Formula, Space group, Functional, Remark, Mixing energy relative to YSc₃N₄ and YAl₃N₄ in the Cmmm structure [meV/atom]
YSc₂AlN₄, "P2/m, monoclinic", PBEsol, doubtful: it includes the strain energy of another functional's geometry, 74.97